Simulation summary

We ran r2SCAN+rVV10 on a surface O atom (bonded to Si, and to Ta of the adsorbate; level with the adsorbate-free surface's top heavy atom) beside reacted Ta(NMe2)5 (turned into C10H31N5Ta (with H from the slab, on O)) on α-cristobalite SiO2 (101) with silanol number α_OH = 4.9 nm⁻² (single silanols) (coverage 0.61 per nm²) (remark: other products may be lower) and found that its interatomic distance between bonded O and Si atoms is 1.61 angstrom and its distance from surface O to the bonded Ta atom of the adsorbate is 2.01 angstrom.